Crystal, Symmetry, Case, Functional, Remark, Result
amorphous oxide of Ga and Zn in the atomic ratio 2:1, -, "O atom (bonded to 2 Ga and 2 Zn; 2.73 Å from the defect) at an O vacancy holding one H (charge +1; as H on metal; the missing O was bonded to 2 Ga and 1 Zn; nearest metals Ga at 1.6 Å, Zn at 1.9 Å, Ga at 2.1 Å, Zn at 3.4 Å and Zn at 3.7 Å)", LAK on r2SCAN geometries, such values missed their lab check; a learned potential made the glass, quadrupole coupling C_Q of ¹⁷O 5.24 MHz
Si-Si bond-breaking attack of HF₂⁻(aq) on the SiH₂(SiH₃)-SiH₃ cluster model of silicon, -, "with 2 extra explicit water molecules and 1 M etchant, via an associative route", LC-ωPBE-D3(BJ)/SMD//B3LYP-D4, this method missed its lab check, "Gibbs energy barrier at 25 °C (largest rise from the reactants or any minimum reached first) 115.4 kJ/mol; log10 of the Eyring rate per bond in s⁻¹ (25 °C, 1 mol/L of etchant) -7.4"
amorphous InGaZnO_x (In/Ga/Zn molar ratio 2/3/1), -, "Ga atom (bonded to 5 O; 3.62 Å from the defect) at an O vacancy holding one H (charge -1; as H on metal; the missing O was bonded to 1 In, 1 Ga and 1 Zn; nearest metals In at 1.8 Å, Zn at 2.1 Å, Ga at 2.3 Å, In at 3.2 Å and In at 3.3 Å)", HSE06 on r2SCAN geometries, "such values missed their lab check; a learned potential made the glass; it may ionize in a larger cell; metals trap two of the electrons, and in HSE06 such forms are almost never as stable as charge +1; includes a lasting rearrangement of the glass", quadrupole coupling C_Q of ⁷¹Ga 22.9 MHz
HfN, "Fm-3m, No. 225", point defect Snᵢ, PBEsol on r2SCAN geometries, not checked against measurements; it pushes an atom of N off its site, solution energy (against bulk Sn) 13.19 eV
ZrC, Fm-3m, "Fe migration by the vacancy mechanism, on Zr's site, paired with a vacancy of Zr", RPBE on r2SCAN geometries, not checked against measurements; a lower path may be missing; activation energies built on it missed their lab check, migration barrier (in all three dimensions) 4.09 eV; top of the highest hop in which the guest moves (above the lowest guest-vacancy pair) 4.09 eV
amorphous InGaZnO_x (In/Ga/Zn molar ratio 2/1/2), -, "O atom (bonded to 1 Ga and 2 Zn; 3.50 Å from the defect) at an O vacancy (charge +2; the missing O was bonded to 2 In and 1 Zn; nearest metals In at 2.2 Å, In at 2.3 Å, Zn at 2.5 Å, Zn at 2.9 Å and Ga at 3.5 Å)", r²SCAN, "not checked against measurements; a learned potential made the glass; without the cell's charged background, about 0.2 eV higher per unit of positive charge; with the core hole its sign may differ", initial-state O 1s binding-energy shift (relative to its element's mean in the defect-free film) 0.37 eV; initial-state O 1s binding-energy shift (relative to the same atom without the defect) 0.33 eV
isolated Mn adatom on Ag(110), -, -, PBEsol, the same calculation in r2SCAN+rVV10 missed its lab check on metal adatoms, adsorption energy from the free atom (negative if bound) -2.885 eV
the reaction WOF4* + Si* → WOF3* + SiF* on Si-terminated tetragonal WSi2(112) precovered with 12.9 O per nm², -, 1.24 nm² cell, rev-vdW-DF2, "this method missed its lab check on clean surfaces' barriers; the surface itself rearranges; the layer rearranges into a higher form than its reference, and a lower one may exist; the barrier may be too high, as the path starts above the reactants' lowest state; may include a further rebuilding of the surface", reverse activation barrier from the separately adsorbed products 2.96 eV
Ni₃Si, "Pm-3m, No. 221", point defect Re_Si, r²SCAN, not checked against measurements, solution energy (against bulk Re and bulk Si) 2.38 eV
amorphous HfO₂ with 6.7 OH groups/nm², -, "surface O atom (bonded to 3 Hf; 3.8 Å below the adsorbate-free surface's top heavy atom) beside reacted Al(NMe2)3 (turned into C6H19AlN3 (with H from the slab, on Hf and O)), surface coverage 0.84 nm⁻²", r2SCAN+rVV10, "one small patch, and a learned potential made the glass; other products may be lower", shortest bond length O-Hf 1.97 Å; longest bond length O-Hf 2.23 Å
aqueous-phase H₂SO₅ oxidation of the Si-Si bond in SiF₂-Si on a silicon (100) surface modeled by an edge of a ten-atom silicon cage with H termination, -, "3 additional explicit water molecules, 1 M preassociated etchant, stepwise oxidation", r2SCAN-D4/SMD//B3LYP-D4, this method missed its lab check; the change with temperature is unreliable, "log10 of the Eyring rate per bond in s⁻¹ (80 °C, 1 mol/L of preassociated etchant) 0.9; log10 of the Eyring rate per bond in s⁻¹ (130 °C, 1 mol/L of preassociated etchant) 1.1"
the reaction Al(iPr-amd)I2* → AlI2* + iPr-amd* on Al/Cu-terminated θ-CuAl2(101), -, "iPr-amd: N,N'-diisopropylacetamidinate", harmonic transition-state theory on RPBE//rev-vdW-DF2, "the reactant is unbound in this method, so this means little", log10 of the forward rate constant in s⁻¹ (200 °C) 10.4; log10 of the forward rate constant in s⁻¹ (300 °C) 10.9; log10 of the forward rate constant in s⁻¹ (400 °C) 11.2
dissociation of adsorbed MoO₂Br₂ into adsorbed MoO₂Br and Br on Al-precovered Mo(321) (5.4 Al atoms per nm²), -, in-plane cell area 1.11 nm², harmonic transition-state theory on rev-vdW-DF2, "this method missed its lab check on clean surfaces' barriers; may be too fast, as any rise to the separated fragments isn't counted", log10 of the reaction probability per collision from the gas (300 °C) 0.0
gas-phase ion-pair formation e⁻ + Si(NMe2)3(OH) → Si(NMe2)2(OH)⁻ + NMe2⁺ (rearranged) + e⁻, -, -, PBE0-D3(BJ)//ωB97X-D3(BJ), not checked against measurements, thermochemical threshold energy at 0 K 8.97 eV
"single Mg adatom on Si(100)-(2×1), with one OH and one H on each dimer, and every OH on the same side of the row", -, -, rev-vdW-DF2, "the same calculation in r2SCAN+rVV10 missed its lab check on metal adatoms; the adatom is only metastable, as it can react with the surface", adsorption energy from the free atom (negative if bound) -0.694 eV
α-cristobalite SiO2(101) with 4.9 single silanols per nm², -, "reaction O-Sn(NMe2)(OH)2* + H2O → O-Sn(OH)3* + HNMe2 (co-reactant's ligand exchange; following O-H* + Sn(NMe2)4 → O-Sn(NMe2)3* + HNMe2 and then O-Sn(NMe2)3* + H2O → O-Sn(NMe2)2(OH)* + HNMe2 and then O-Sn(NMe2)2(OH)* + H2O → O-Sn(NMe2)(OH)2* + HNMe2; the grafted Sn is bonded to one O of the surface), 1.63 nm² cell", HSE06-D3(BJ)//r2SCAN+rVV10, -, "calculated gap of the thin slab with its surface states (before the step) 4.50 eV; highest occupied level of the slab (before the step, relative to vacuum) -6.56 eV; lowest unoccupied level of the slab (before the step, relative to vacuum) -2.05 eV; calculated gap of the thin slab with its surface states (at the transition state) 5.47 eV; calculated gap of the thin slab with its surface states (after the step, with any gaseous product gone) 6.22 eV; highest occupied level of the slab (after the step, with any gaseous product gone, relative to vacuum) -8.85 eV"
Si-N bond breaking by H₃PO₄(aq) plus H₃O⁺(aq) in SiCN modeled as a Si(CH₃)₂(NH₂)-NHSiH₃ cluster, -, "explicit solvation by 3 extra waters, 1 molar etchant in preassociated form, associative channel", ωB97M-V/C-PCM//B3LYP-D4, this method missed its lab check; the vibrations don't confirm a saddle; ωB97M-V's Si-N barriers are far below those from measured etch rates, "Gibbs energy barrier at 25 °C (largest rise from the reactants or any minimum reached first) 24.7 kJ/mol; log10 of the Eyring rate per bond in s⁻¹ (25 °C, 1 mol/L of preassociated etchant) 8.5"
amorphous oxide of Ga and Zn in the atomic ratio 5:1, -, "O atom (bonded to 2 Ga and 1 Zn; 3.15 Å from the defect) at an O vacancy holding one H (charge +1; as H on metal; the missing O was bonded to 3 Ga; nearest metals Ga at 1.7 Å, Ga at 2.3 Å, Ga at 2.5 Å, Ga at 2.9 Å and Ga at 3.3 Å)", LAK on r2SCAN geometries, such values missed their lab check; a learned potential made the glass, quadrupole coupling C_Q of ¹⁷O 4.91 MHz
OZn, -, "Cu_Zn-Liᵢ, charge 0, Cs symmetry, atom: the defect's Li, with 4 O, 1 Cu and 3 Zn as neighbours", r²SCAN, -, "on-site force constant (stiffest axis, with all other atoms held) 8.88 eV/Å²; on-site force constant (middle axis, with all other atoms held) 7.96 eV/Å²; on-site force constant (softest axis, with all other atoms held) 3.64 eV/Å²"
BN, "F-43m, No. 216", "point defect Niᵢ, at the energy minimum of the migration path", r²SCAN, a rival form or path lies close; not checked against measurements, "relaxation volume (charge +2, Fermi level at the valence band top) 14.4 Å³; relaxation volume (charge +2, Fermi level at the conduction band bottom) 15.5 Å³"
dissociation of adsorbed IrCl(CO)₃ into adsorbed Ir(CO)₃ and Cl on Zn-precovered Ir(111) (15.5 Zn atoms per nm²), -, in-plane cell area 1.03 nm², harmonic transition-state theory on r2SCAN+rVV10//rev-vdW-DF2, "the same calculation in rev-vdW-DF2 missed its lab check on clean surfaces' barriers; it may split as it lands; DFT didn't follow the whole path; may be too fast, as any rise to the separated fragments isn't counted", log10 of the forward rate constant in s⁻¹ (200 °C) 10.6; log10 of the forward rate constant in s⁻¹ (300 °C) 11.0; log10 of the forward rate constant in s⁻¹ (400 °C) 11.2
"monoclinic ZrO₂, space group P21/c, with Ce substituted on 6.25% of the cation sublattice", -, "coherent with the (001) plane of the polar phase at +2% biaxial strain, in its own most stable orientation, one SQS supercell (Zr₃₀Ce₂O₆₄)", r2SCAN+rVV10, not checked against measurements, energy relative to the polar Pca21 film -51.5 meV per formula unit
amorphous Ta2O5 with 4.7 OH per nm², -, "Ta atom (in C6H18N3Ta; bonded to 3 N, and to 2 O of the surface) of the adsorbed product of the step O-H* + O-Ta(NMe2)4* → (O)2Ta(NMe2)3* + HNMe2 (earlier: Ta(NMe2)5 binds at O-H and loses NMe2 as HNMe2), coverage 0.79 per nm²", HSE06 ΔSCF on r2SCAN+rVV10 geometries, "its lab check passed, but had no case like this; one small patch, and a learned potential made the glass; the surface is metastable, as it has a lower form; its calibration, in a metal, may not carry over; the product may have lower forms; less sure for a transition metal in a compound", "core-level Ta 4f7/2 binding energy (from the vacuum level of the adsorbate-free surface, calibrated to one measured line) 30.29 eV"
"one lead atom on an unsupported, defect-free monolayer of 1H-MoSe₂", -, transition-state structure for through-plane migration across the sheet, r2SCAN+rVV10, -, deformation energy of the sheet 7.09 eV
Zn/Ta-substituted BaTiO₃ in the perovskite structure (1 Ti-site Zn and 2 Ti-site Ta per 8 f.u.), -, "most stable arrangement identified, unstressed, Cm (No. 8), pseudo-cubic frame a ≤ b ≤ c, mechanically clamped monodomain at 0 K", r2SCAN+rVV10 with PBEsol's Born charges and ε∞, "this method missed its lab check; the cell is polar, so this may be a frozen ferroelectric's response", mean static permittivity 62.4; static permittivity along a 72.5; static permittivity along b 57.3; static permittivity along c 57.3
elementary step Ni(PF₃)₂* + * → Ni(PF₃)* + PF₃* on Al-terminated Ni₂Al₃(10-11), -, -, harmonic transition-state theory on rev-vdW-DF2, this method missed its lab check on barriers, log10 of the forward rate constant in s⁻¹ (200 °C) 1.4; log10 of the forward rate constant in s⁻¹ (300 °C) 3.4; log10 of the forward rate constant in s⁻¹ (400 °C) 4.8
AlN, -, "Ge_Al-Nᵢ, charge 0, Cs symmetry, atom: the defect's N, with 1 N, 1 Ge and 3 Al as neighbours", r²SCAN, -, "on-site force constant (stiffest axis, with all other atoms held) 48.7 eV/Å²; on-site force constant (middle axis, with all other atoms held) 24.3 eV/Å²; on-site force constant (softest axis, with all other atoms held) 4.95 eV/Å²"
fluorine interstitial in the subsurface region of ZrSi₂(021) (Si-terminated), -, "axes c < a < b, the most weakly bound atom of an adsorbed layer of 9.8 F atoms/nm² (6 per cell), with the others left on the surface, most stable site 2.58 to 5.16 Å deep", r2SCAN+rVV10 on rescaled rev-vdW-DF2 geometries, the same calculation in rev-vdW-DF2 missed its lab check on pure metals, energy relative to F on the surface 2.86 eV
alpha-Al₂O₃, -, "point defect Li_Al, q = -1, S = 1/2, approximately C1 symmetry", r2SCAN on HSE06 geometries, -, net spin on all the Al atoms -0.02 electrons; net spin on all the Li atoms 0.00 electrons; net spin on all the O atoms 1.02 electrons
ligand substitution [Fe(CH₂N₅)(H₂O)₅]⁺ + CH₂N₅⁻ → [Fe(CH₂N₅)₂(H₂O)₄] + H₂O in aqueous solution, -, "ligand, in any protonation state: 5-aminotetrazolate", ωB97M-V/SMD//B3LYP-D4 with 12 explicit outer waters, this method missed its lab check; the method's mean absolute error on like measurements is 2.5 log units, log10 of the binding constant at 25 °C 0.2; standard Gibbs energy of reaction at 25 °C -1.4 kJ/mol
the reaction Hf(N(CH3)2)3Cp(g) + 6 SiH2Cl2(g) → HfSi(s) + 2 SiHCl3(g) + 3 SiCl2(g) + 4 C2H4(g) + 3 HCN(g) + 7 H2(g), -, -, RPBE//rev-vdW-DF2, "this method missed its lab check, putting depositions too far uphill", electronic reaction energy 10.36 eV; reaction free energy with each gas at 1 bar (200 °C) 1.07 eV; reaction free energy with each gas at 1 bar (300 °C) -0.61 eV; reaction free energy with each gas at 1 bar (400 °C) -2.28 eV
SeZn, -, "Cl_Se-In_Zn, q = 0, point group Cs", r²SCAN, the structure may be metastable in r2SCAN, "mean distance from Cl to 2 Zn neighbours (for the defect's Cl, 64-site cell, one k-point) 2.365 Å; net spin moment 0 μB"